DFT results

compound & case & method & remark & k$_B$ T² d ln k/dT for the reaction from the adsorbed state at 250 °C [eV] & base-10 logarithm of the unimolecular rate constant from the adsorbed state in s⁻¹ at 250 °C & log10 of the back-reaction rate constant in s⁻¹ at 250 °C & log10 of the reactive sticking probability at 250 °C \\
\hline
a-SiO$_2$ with a surface OH coverage of 4.1 per nm² & reaction O-H* + Hf(NMe2)4 → O-Hf(NMe2)3* + HNMe2 (Hf(NMe2)4 = tetrakis(dimethylamido)hafnium) at a full inhibitor layer of trimethoxy(phenyl)silane (bound by SiPh(OMe)3 + H* → SiC8H11O2* + CH4O; 2.1 per nm²), cell footprint 1.45 nm², gas pressure set to 10 Pa & transition-state theory on rev-vdW-DF2//r2SCAN+rVV10 & not checked against measurements; one patch of a glass that a learned potential made; the slab has a lower form; the top may be a constrained point on the way into the layer; with estimated vibrations & 0.86 & 0.1 & 3.9 & -12.6 \\